compound, space group, system, functional, remark, defect formation enthalpy ΔHf [eV]
Ir3Rh5, "Pmm2, No. 25", "point defect V(Ir)^{0} (site 1 of 2), 32-atom cell, Rh-rich", r2SCAN+D3(BJ)+SOC, doubtful: it includes the strain energy of another functional's geometry, 2.13
MgV2P2O10, C2/m, "neutral P interstitial, 30-atom cell, from the pure elements", DFT (PBEsol), -, 1.85
Fe5Sn, "P-3m1, No. 164", "point defect Sn(Fe)^{0} (next to 8 Fe and 3 Sn), 36-atom cell, Sn-rich", GAM, doubtful: it includes the strain energy of another functional's geometry, 2.17
La2Pt3Zn4In, "P-4m2, No. 115", "point defect In(Zn)^{0} (site 2 of 3), 30-atom cell, from the pure elements", PET-OMat-S (machine-learned potential), -, 0.17
Ti3AlB4, "Pmmm, No. 47", "point defect B(Al)^{0}, 32-atom cell, from the pure elements", DFT (r2SCAN), -, 1.88
Pb4Sn3S7, Imm2, "neutral S-on-Pb antisite (site 3 of 4), 28-atom cell, from the pure elements", vdW-DF-cx, doubtful: it includes the strain energy of another functional's geometry, 3.02
Hf4ZrS8Te2, "P3m1, No. 156", "point defect Zr(Hf)^{0} (site 4 of 4), 45-atom cell, from the pure elements", rVV10, -, -0.15
CaTi2Ir3, P4/mmm, "neutral Ca vacancy, 54-atom cell, from the pure elements", PET-OMat-S (machine-learned potential), -, 1.71
Y2IrNiB2N2, "P-4m2, No. 115", "point defect B(Ni)^{0}, 32-atom cell, from the pure elements", DFT (r2SCAN), -, 2.06
In5As3Sb2, C2/m, "neutral As-on-In antisite (site 1 of 3), 30-atom cell, from the pure elements", MACE-MPA-0 (machine-learned potential), -, 0.37
trigonal K2GeF6, -, "point defect V(K)^{0}, 27-atom cell, from the pure elements", SevenNet-0 (machine-learned potential), -, 5.42
Cu9ZnGa2, "P4/mmm, No. 123", "point defect Zn(Cu)^{0} (site 1 of 4), 48-atom cell, from the pure elements", DFT (PBEsol), -, -0.01
BaPt2Zn2, "I4/mmm, No. 139", "point defect V(Ba)^{0}, 25-atom cell, from the pure elements", r2SCAN+SOC, doubtful: it includes the strain energy of another functional's geometry, 3.97
Cd3AsCl2Br, "Pm, No. 6", "point defect V(Br)^{0}, 28-atom cell, from the pure elements", r2SCAN+D4, doubtful: it includes the strain energy of another functional's geometry, 3.78
Y8C3NS4, "R-3m, No. 166", "point defect V(C)^{0}, 32-atom cell, from the pure elements", SevenNet-l3i5 (machine-learned potential), -, 1.32
Ti2Pt3Ni3, "Pmmm, No. 47", "point defect Ti(Pt)^{0} (next to 6 Ni, 2 Pt and 4 Ti), 32-atom cell, from the pure elements", vdW-DF2, doubtful: it includes the strain energy of another functional's geometry, 1.16
CrHfCN, "P3m1, No. 156", "point defect V(C)^{0} (site 2 of 3), 48-atom cell, from the pure elements", DFT (r2SCAN), -, 1.78
Ca6ZnAl, C2/m, "neutral Al vacancy, 32-atom cell, from the pure elements", WC, doubtful: it includes the strain energy of another functional's geometry, 1.31
CaAu2In, "Fm-3m, No. 225", "point defect Ca(Au)^{0}, 32-atom cell, from the pure elements", DFT (r2SCAN), doubtful, 0.35
VNiP, "P-62m, No. 189", "neutral vanadium-on-P antisite defect (9-fold site), 27-atom cell, from the pure elements", SevenNet-l3i5 (machine-learned potential), -, 2.10
TaNb2Mo3, Pmma, "neutral Ta-on-Nb antisite (next to 4 Mo and 4 Nb), 24-atom cell, from the pure elements", optB88-vdW, doubtful: it includes the strain energy of another functional's geometry, -0.03
BaCoO2, "P3_121, No. 152", "point defect H(i)^{0}, 36-atom cell, from the pure elements", r2SCAN+rVV10, doubtful: it includes the strain energy of another functional's geometry, -0.10
Ba2CdSe2F2, "P-4m2, No. 115", "point defect Ba(i)^{0}, 28-atom cell, from the pure elements", DFT (r2SCAN), -, 0.13
Mo12PtGe3, "Pmmm, No. 47", "point defect V(Ge)^{0} (site 2 of 2), 32-atom cell, from the pure elements", hybrid DFT (HSE06), doubtful: it includes the strain energy of another functional's geometry, 3.83
Ti4NiAgAl6, Imm2, "neutral Al vacancy (site 3 of 6), 24-atom cell, from the pure elements", DFT (PBEsol), -, 2.35
Y4Pd3Cu, Pmm2, "neutral Pd-on-Cu antisite, 32-atom cell, from the pure elements", DFT (r2SCAN), -, -1.35
YScN2, "C2/m, No. 12", "point defect V(Sc)^{0} (site 1 of 2), 32-atom cell, from the pure elements", DFT (PBEsol), doubtful, 9.33
BaSrMg2Si2, "P4mm, No. 99", "point defect Mg(Ba)^{0}, 24-atom cell, from the pure elements", hybrid DFT (HSE06), doubtful: it includes the strain energy of another functional's geometry, 1.76
Sc2TiVO6, "R3, No. 146", "point defect Vac(V)^{0}, 40-atom cell, from the pure elements", DFT (PBEsol), not the ground state, 1.21
MnFe2PtNi2, "Pmmm, No. 47", "point defect Ni(Mn)^{0}, 36-atom cell, from the pure elements", DFT (PBEsol), -, 0.30
MoPt2, Cmcm, "neutral Pt vacancy, 36-atom cell, Pt-rich", DFT (PBEsol), -, 2.49
PdNb2Se6, "C2/m, No. 12", "point defect Pd(Se)^{0} (site 1 of 3), 45-atom cell, from the pure elements", rVV10, -, 1.83